At the PET-OMat-S (machine-learned potential) level, Ni3PtCu12 in Im-3m shows a formation energy from the elements of -0.02 eV atom⁻¹. At the LDA level, GeSc2Te4 in I-4m2, no. 119 shows a formation energy from the elements of -0.83 eV atom⁻¹. At the PET-OMat-S (machine-learned potential) level, AlPdSr2 in R3m, no. 160 shows a formation energy from the elements of -0.49 eV atom⁻¹. According to r²SCAN+rVV10, TiSc2As3 in I4/mmm, no. 139 (remark: doubtful: it includes the strain energy of another functional's geometry) has a formation energy from the elements of -1.38 eV atom⁻¹.